## non-crystalline InGaZnO4 formed by cooling at 3 kelvin per picosecond, Zn atom (bonded to 5 O; to 6 O without the defect; 2.48 Å from the defect) at interstitial H (charge -1; as H on metal; nearest metals In at 1.9 Å, Zn at 1.9 Å, Zn at 2.5 Å, In at 3.2 Å and In at 3.3 Å)
LAK on r2SCAN geometries results
remark: such values missed their lab check; a learned potential made the glass; usually not the lowest form at this charge; includes a lasting rearrangement of the glass; the sign means little, as η is near 1
⁶⁷Zn quadrupole coupling C_Q (eQV_zz/h): 21.8 MHz